r²SCAN run on C15 Fe₂Zr, (001)-plane biaxial strain: -1.5%, cell clamped out of plane finished: magnetization M = 1.09 μB per atom [lab value: unstrained Fe2Zr (cubic Laves, Fd-3m): saturation moment per atom = 1.04 μB (polycrystal, 4.2 K, saturation magnetization)]
r²SCAN run on Mn2PdNiSb2 [R3m], -1% biaxial strain in the (0001) plane finished: magnetization M = 1.37 μB per atom